Calculated properties

Within DFT (r2SCAN), Sc$_{3}$In$_{3}$BN$_{7}$ (R3m) is found to have a conduction-band effective mass of 0.37 m0.
Sr$_{4}$SeS$_{3}$ (Cmmm) was studied in DFT (PBEsol) (remark: doubtful), where its conduction-band effective mass equals 0.39 m0.
Ag$_{2}$HgBr$_{2}$I$_{2}$ (P1) was studied in DFT (r2SCAN), where its conduction-band effective mass equals 0.28 m0.
Within r2SCAN+D3(BJ)-ATM, K$_{3}$Sc$_{3}$Te$_{5}$Se (Cm) (remark: doubtful) is found to have a conduction-band effective mass of 0.69 m0.
Within DFT (r2SCAN), CsNaCdO$_{2}$ (C2/m) is found to have a conduction-band effective mass of 0.32 m0.
Within hybrid DFT (HSE06), Lu4S3O4 (Amm2) is found to have a conduction-band effective mass of 0.32 m0.
Ir4Bi4Se3S (R3) was studied in DFT (r2SCAN), where its conduction-band effective mass equals 0.32 m0.
Hf$_{2}$TiSnC$_{4}$ (P3m1) was studied in hybrid DFT (HSE06), where its conduction-band effective mass equals 0.58 m0.
Within DFT (PBEsol), YAsO3 (R3m) is found to have a conduction-band effective mass of 0.93 m0.
Within DFT (PBEsol), Ba$_{2}$Sb$_{2}$S$_{5}$ (P2$_{1}$/c) is found to have a conduction-band effective mass of 0.53 m0.
Within hybrid DFT (HSE06), In2Ga5P3As4 (R3m) is found to have a conduction-band effective mass of 0.08 m0.
Within DFT (PBEsol), B$_{4}$NPAs$_{2}$ (P-4m2) (remark: doubtful: the gap is so narrow that the bands may be inverted) is found to have a conduction-band effective mass of 0.29 m0.
BaHgSe2 (Amm2) was studied in DFT (r2SCAN), where its conduction-band effective mass equals 0.44 m0.
Al$_{2}$S$_{2}$Se (Imm2) was studied in DFT (r2SCAN), where its conduction-band effective mass equals 0.40 m0.
Within HLE17, K$_{2}$YSbTe$_{4}$ (P2/m) (remark: doubtful) is found to have a conduction-band effective mass of 0.30 m0.
Zr$_{2}$SnPtS$_{8}$ (P3m1) was studied in DFT (LDA), where its conduction-band effective mass equals 0.56 m0.
Within r2SCAN+rVV10, Bi$_{2}$STeBr$_{2}$ (P3m1) is found to have a conduction-band effective mass of 0.60 m0.
Within r2SCAN+D3(BJ)-ATM, FrInSe$_{2}$ (R-3m) is found to have a conduction-band effective mass of 0.14 m0.
B$_{5}$N$_{3}$P$_{2}$ (Imm2) was studied in GFN1-xTB (tight binding), where its conduction-band effective mass equals 0.87 m0.
CdMg3ZnS2Te3 (Cm) was studied in WC, where its conduction-band effective mass equals 0.15 m0.
Within DFT (LDA), Sr$_{4}$PBiO (I4mm) is found to have a conduction-band effective mass of 0.23 m0.
Within DFT (r2SCAN), CsAgSiC (Ama2) is found to have a conduction-band effective mass of 0.41 m0.
Ba$_{2}$ScAuO$_{4}$ (P4/mmm) was studied in DFT (PBEsol), where its conduction-band effective mass equals 1.17 m0.
Within r2SCAN+SOC, Ti2N2S (I4/mmm) (remark: doubtful) is found to have a conduction-band effective mass of 0.25 m0.
Al$_{5}$PAs$_{4}$ (I-4m2) was studied in MS1 (remark: doubtful), where its conduction-band effective mass equals 0.35 m0.
Within r2SCAN+D3(BJ), HfZr2S4Se2 (P-3m1) is found to have a conduction-band effective mass of 0.60 m0.
Within r2SCAN+rVV10, CsK2InCl4 (P2/m) is found to have a conduction-band effective mass of 0.72 m0.
Na$_{3}$AgBr$_{3}$I (Pm-3m) was studied in SG4, where its conduction-band effective mass equals 0.26 m0.
Within DFT (r2SCAN), Hg2Pb2Te3Se (Fmm2) (remark: doubtful: the gap is so narrow that the bands may be inverted) is found to have a conduction-band effective mass of 0.22 m0.
Within DFT (r2SCAN), MgHg$_{2}$ZnSeTe$_{3}$ (Cm) is found to have a conduction-band effective mass of 0.07 m0.
Within DFT (PBEsol), BeCu$_{2}$Cl$_{4}$ (I-42m) is found to have a conduction-band effective mass of 0.35 m0.
Within r2SCAN-L, Zn6SSe2Te3 (Pm) is found to have a conduction-band effective mass of 0.13 m0.